First-principles data

crystal & system & functional & remark & mean absolute ⁶⁷Zn quadrupolar coupling constant C_Q over all sites [MHz] & average absolute ⁶⁷Zn NQCC (C_Q) across the 22 sites bonded to 4 O atoms [MHz] \\
\hline
a-InGaZnO$_4$ obtained at a quenching rate of 3 K ps⁻¹ & 24 Zn atoms, no defects, quench #4 & HSE06 on r2SCAN geometries & such values missed their lab check; a learned potential made the glass & 22.7 & 23.2 \\